{"formula": "Lu3GaC", "sg": "Pm-3m, no. 221", "xc": "r2SCAN", "shear modulus μ [GPa]": 83.6, "Young's modulus [GPa]": 194}
{"formula": "Cu2Au4O3", "sg": "Pm, no. 6", "xc": "r2SCAN", "ρ_calc [g/cc]": 13.25, "energy above the convex hull of competing phases [meV atom⁻¹]": 88, "cohesion energy [eV per atom]": 3.63, "Fermi-level density of states [per eV per atom]": 0.20}
{"formula": "Fr2Nd2MgCdPo6", "sg": "Amm2, no. 38", "xc": "r2SCAN+rVV10", "ΔHf [eV per atom]": -1.14}
{"formula": "Cu2ZrO3", "sg": "P-1, no. 2", "xc": "r2SCAN", "theoretical Eg^dir [eV]": 0.74}
{"formula": "BaPd2S4", "sg": "P21/m", "xc": "HSE06", "theoretical Eg^dir [eV]": 2.00, "theoretical band-gap energy (incl. SOC) [eV]": 1.79}
{"formula": "Cu3GeSi2O9", "sg": "Pmma", "xc": "r2SCAN+U", "shear modulus μ [GPa]": 29, "Young's modulus [GPa]": 73}
{"formula": "Ni3ScF15", "sg": "P63/mcm, no. 193", "xc": "r2SCAN", "ρ_calc [g/cc]": 2.38, "energy above the convex hull of competing phases [meV atom⁻¹]": 83, "cohesion energy [eV per atom]": 3.67}
{"formula": "CaMnSiO5", "sg": "C2/c, no. 15", "case": "(100) surface", "xc": "r2SCAN+U", "VBM depth below vacuum [eV]": 6.87}
{"formula": "AuGeP", "sg": "R3m", "xc": "derived from AFQMC on cohesion (with the RPA's size correction)", "correlation energy contribution to cohesion [eV per atom]": 2.06}
{"formula": "Ca2MnAl3", "sg": "P63/mmc, no. 194", "case": "(20-21) surface", "xc": "r2SCAN", "surface formation energy [J/m2]": 1.07}
{"formula": "Nb2Cu2B", "sg": "C2/c", "xc": "r2SCAN", "average volume per atom [A^3/atom]": 13.0}
{"formula": "Y3Rh2Ge", "sg": "Cmcm, no. 63", "xc": "r2SCAN", "average volume per atom [A^3/atom]": 21.8}